Q: What does r²SCAN+rVV10 give for hexagonal SrIn2P2(0001) covered by cubic CaO(100)?
A: The work of interfacial separation is 0.639 J m⁻², the shortest interatomic distance across the interface is 2.26 Å and the interface dipole potential step ΔV is -2.65 eV.

Task: estimate the r²SCAN+rVV10 result for tetragonal WO3(001) covered by orthorhombic GeAsSe(001).
Answer: work of interfacial separation 0.240 J m⁻², shortest interatomic distance across the interface 2.90 Å and interface dipole potential step ΔV -0.638 eV